## CrH2IO6 (P1)
r2SCAN results
enthalpy of formation: -0.94 eV/atom

## TiVAlB6 (P-6m2)
PBE results
enthalpy of formation: -0.59 eV/atom

## LiMn2GeO6 (P-1)
r2SCAN+U results
enthalpy of formation: -2.00 eV/atom

## LiLa2FeO6 (P21/c)
PBE results
net spin moment: 0.00 μB per atom

## CaCd2S3 (P-3m1)
r2SCAN+rVV10 results
K0: 77 GPa

## Er2NiSb2 (R3m)
r2SCAN results
mass per unit volume: 8.83 g/cm3
energy relative to the most stable decomposition products: 7 meV per atom
density of states at the Fermi energy: 0.09 per eV per atom

## ZrMnCoPt (F-43m)
r2SCAN results
atomic volume: 15.9 Å3/atom

## HBO2 (Cmc21)
r2SCAN+rVV10 results
calculated VBM–CBM gap: 8.25 eV